{"compound": "Ca2Zn6In", "space_group": "P-3m1", "method": "r2SCAN", "interband part of Im ε(ω) at a photon energy of 0.5 eV": 94, "interband part of Im ε(ω) at a photon energy of 0.75 eV": 76, "interband part of Im ε(ω) at a photon energy of 1 eV": 66, "interband part of Im ε(ω) at a photon energy of 1.25 eV": 49, "interband part of Im ε(ω) at a photon energy of 1.5 eV": 30, "interband part of Im ε(ω) at a photon energy of 2 eV": 15}